3C-carborundum, pair made of aluminum at the silicon position and aluminum at the silicon position, 3C polytype, charge -1, spin 1/2, about C2v symmetry, nucleus: C with 3 Si at 1.85 to 1.87 Å and 1 Al at 2.01 Å, 3.13 Å from the atom with the most spin, mean of 2 alike; r²SCAN on HSE06 geometries (remark: in a test radical the isotropic part was over 25% off the all-electron value); carbon-13 contact hyperfine coupling 23.2 MHz; ¹³C anisotropic hyperfine parameter b (A∥ = a + 2b) 11.9 MHz
diamond (carbon), substitutional gold atom, charge +1, spin 1, about C3v symmetry, nucleus: C with 4 C at 1.54 to 1.57 Å, 2.95 Å from the atom with the most spin, mean of 3 alike; DD-PBE0 on HSE06 geometries; carbon-13 contact hyperfine coupling 6.60 MHz; ¹³C anisotropic hyperfine parameter b (A∥ = a + 2b) -0.56 MHz; ∫(ρ↑ − ρ↓) dV over the atom's Voronoi cell 0.017 electrons